Simulation summary

Crystal	Symmetry	Case	Theory	Result
AsSI	Pnma	+2% biaxial strain in the (001) plane	r2SCAN+D3(BJ)	E(ε) − E(0) 3.152 meV/atom; average in-plane normal stress (+ tensile, − compressive) 0.929 GPa
PbCdS2 (lead cadmium sulfide)	Cm, #8	-2.25% uniaxial strain along [001], other dimensions held	DFT-PBE	E(ε) − E(0) 3.599 meV/atom; axial stress under uniaxial loading (tensile positive) -2.135 GPa
TiTaSi4 (titanium tantalum silicide)	F222, #22	-3% biaxial strain in the (001) plane	SevenNet-l3i5 (machine-learned potential)	E(ε) − E(0) 23.49 meV/atom; average in-plane normal stress (+ tensile, − compressive) -8.977 GPa
Cu2ZnSnSe4	I-42m	+1.5% biaxial strain in the (100) plane	DFT-PBEsol	E(ε) − E(0) 2.089 meV/atom; average in-plane normal stress (+ tensile, − compressive) 1.014 GPa
SrCaSi	Pnma	+1% biaxial strain in the (001) plane	PET-MAD-S 1.6 (machine-learned potential)	E(ε) − E(0) 1.298 meV/atom; average in-plane normal stress (+ tensile, − compressive) 0.678 GPa
Ba2SrTi3O9 (barium strontium titanium oxide)	Amm2, #38	-0.8% biaxial strain in the (001) plane	PET-OMAD-S (machine-learned potential)	E(ε) − E(0) 1.724 meV/atom; average in-plane normal stress (+ tensile, − compressive) -2.837 GPa
MnS2	Pnnm	+1.5% uniaxial strain along [100]	SevenNet-l3i5 (machine-learned potential)	E(ε) − E(0) 1.457 meV/atom; axial stress under uniaxial loading (tensile positive) 2.180 GPa
Hf-Zr-Au-Cu compound Hf2Zr2AuCu	C2/m, #12	-1.5% biaxial strain in the (010) plane	PET-OMat-S (machine-learned potential)	E(ε) − E(0) 5.036 meV/atom; average in-plane normal stress (+ tensile, − compressive) -2.689 GPa